Formula, Case, Method, Remark, "Log10 of the Eyring rate per bond in s⁻¹ (80 °C, 1 mol/L of preassociated etchant)"
the aqueous cleavage of the Si-N bond of Si(OH)3-N(SiH3)2 (a cluster model of silicon nitride) by HF with HCl, "3 further explicit waters, etchant at 1 mol/L, its parts already together, associative path", r2SCAN-D4/SMD//B3LYP-D4, this method missed its lab check; the change with temperature is unreliable; ωB97M-V's Si-N barriers are far below those from measured etch rates, 3.3